First-principles data

Calculations on gaseous SiFBr3 (name: tribromofluorosilane) with binary-encounter-Bethe (BEB) theory on Hartree-Fock orbitals with an ωB97M-V threshold (remark: not checked against measurements) yield a peak electron-impact total ionization cross section (TICS) of 14.0 Å² and a position of the maximum in the electron ionisation cross-section of 69 eV.